First-principles data

F1 Se1 (space group #1)
functional: r2SCAN+rVV10 shifted to the HSE06 gap
long-wavelength index of refraction: 2.17
ε∞: 4.71
real part of the complex refractive index at 589 nm: 2.43
optical anisotropy Δn in the long-wavelength limit: 0.537
birefringence at 589 nm: 0.766
direct absorption onset at α = 1 μm⁻¹: 2.45 eV

Mo2 Rh1 Ta6 (space group #12)
functional: DFT-r2SCAN
Fermi-level DOS including spin-orbit effects: 0.37 per eV per atom